PET-OMat-S+D3(BJ) (machine-learned potential) predicts that Ag_Cu in CuNaKAs [P2₁/m] (sublattice concentration 1/8) has a substitution energy of -0.06 eV.
r²SCAN predicts that Hf_Rh in B2 InRh (sublattice concentration 1/16) has a substitution energy of 1.46 eV.
SevenNet-l3i5 (machine-learned potential) gives Ge substituting for Ga (next to 1 Au and 2 Ga) in Sc3Au2Ga4 [C2/m] (1 in 16) a substitution energy of 0.02 eV.
PBEsol predicts that Sb_Si in UBaSi₂O₈ [Cmcm] (sublattice concentration 1/4) has a substitution energy of 6.16 eV.
PET-OMat-S (machine-learned potential) predicts that Pb substituting for Ga (site 4 of 4) in InGa4Al3Sb8 [R3m] (1 in 16) has a substitution energy of 0.91 eV.
N12 predicts that Hg substituting for Ag in Ag2IrF6 [P-31m] (1 in 6) (remark: doubtful: it includes the strain energy of another functional's geometry) has a substitution energy of 0.14 eV.
MACE-MPA-0+D3(BJ) (machine-learned potential) predicts that In substituting for Ca in rock-salt CaO [Fm-3m] (1 in 27) has a substitution energy of 3.56 eV.
optB88-vdW predicts that Sc_Hf in HfLaBa₂O₆ [C2/m] (sublattice concentration 1/4) (remark: doubtful: it includes the strain energy of another functional's geometry) has a substitution energy of 2.90 eV.
PBEsol gives Sc_Ta in C15 V₂Ta [Fd3̄m] (sublattice concentration 1/8) a substitution energy of 1.48 eV.
r²SCAN+D3(BJ) predicts that Rb substituting for Fr (next to 3 Cl and 3 H) in Fr3HCl2 [P-3m1] (1 in 12) has a substitution energy of -0.03 eV.
r²SCAN predicts that Ir_V in V₂Ba₃O₈ [R3̄m] (sublattice concentration 1/8) has a substitution energy of 9.00 eV.
SCAN+rVV10 predicts that Mg_Al in AlInSc₂N₄ [Cmmm] (sublattice concentration 1/6) (remark: doubtful: it includes the strain energy of another functional's geometry) has a substitution energy of 1.35 eV.
SevenNet-l3i5 (machine-learned potential) gives Sb_Ta in trirutile Ta₂MgO₆ (sublattice concentration 1/8) a substitution energy of 5.06 eV.
LDA gives S substituting for Sb in U2SbN2 [P-3m1] (1 in 6) (remark: doubtful: it includes the strain energy of another functional's geometry) a substitution energy of -2.00 eV.
PBEsol predicts that Se_As in BeK₄As₂ [R3̄m] (sublattice concentration 1/8) has a substitution energy of -0.70 eV.
MACE-MPA-0 (machine-learned potential) predicts that P_Te (6-fold site) in hexagonal Sb₂Te (sublattice concentration 1/12) (remark: doubtful: it includes the strain energy of another functional's geometry) has a substitution energy of 1.06 eV.
vdW-DF-cx gives W_Ni in CsCl-type AlNi (sublattice concentration 1/16) (remark: doubtful: it includes the strain energy of another functional's geometry) a substitution energy of 2.51 eV.
r²SCAN gives Sn_Fe (next to 4 Fe and 4 Ge) in Fe₃Ge [Fm3̄m] (sublattice concentration 1/24) a substitution energy of 1.74 eV.
PBEsol gives Sn_In (site 1 of 8) in ordered InP₀.₇₅Sb₀.₂₅ [P1] (sublattice concentration 1/16) a substitution energy of 0.80 eV.
HSE06 predicts that Bi substituting for Hg in Cu2HgSnTe4 [I-42m] (1 in 4) (remark: doubtful: it includes the strain energy of another functional's geometry) has a substitution energy of 1.40 eV.
PBEsol gives O_P (site 1 of 3) in AlB₄P₃As₂ [R3m] (sublattice concentration 1/12) a substitution energy of -0.58 eV.
r²SCAN+D3(BJ) gives Sr_Bi (site 3 of 3) in BiTe [P3̄m1] (sublattice concentration 1/18) (remark: doubtful) a substitution energy of -0.84 eV.
BEEF-vdW predicts that Sb_Se (site 2 of 3) in ordered GeS₀.₂₅Se₀.₇₅ [Pc] (sublattice concentration 1/12) (remark: doubtful: it includes the strain energy of another functional's geometry) has a substitution energy of 1.64 eV.
PBEsol predicts that Sn_Pb (site 4 of 4) in Pb₇S₅Se₂ [C2/m] (sublattice concentration 1/21) has a substitution energy of 0.23 eV.
PET-OMat-S (machine-learned potential) predicts that Cu_Ag in AgRhF₆ [R3̄] (sublattice concentration 1/4) has a substitution energy of -0.60 eV.
PBEsol gives Ba_Cs in Cs₂Ge₃Te₅ [C2/m] (sublattice concentration 1/6) a substitution energy of -1.24 eV.
BEEF-vdW gives La_Ti in Cu3Au-type Pt₃Ti (sublattice concentration 1/8) (remark: doubtful) a substitution energy of 0.15 eV.
PET-OMat-S (machine-learned potential) gives Pb_In in InZn₂AuLa [I4̄m2] (sublattice concentration 1/5) a substitution energy of 0.32 eV.
rev-vdW-DF2 gives Al_Ge (next to 4 Sn) in SnGe₂ [I4̄m2] (sublattice concentration 1/20) (remark: doubtful: it includes the strain energy of another functional's geometry) a substitution energy of 0.28 eV.
r²SCAN predicts that Zn_Si in hexagonal Ti₅Si₃ (sublattice concentration 1/18) has a substitution energy of 1.85 eV.
r²SCAN+rVV10 predicts that Fe substituting for In in beta-InSe [P63/mmc] (1 in 16) (remark: doubtful: it includes the strain energy of another functional's geometry) has a substitution energy of 1.68 eV.
HSE06 gives Ga_Al in Al₂RhZr [P4/mmm] (sublattice concentration 1/16) a substitution energy of 0.32 eV.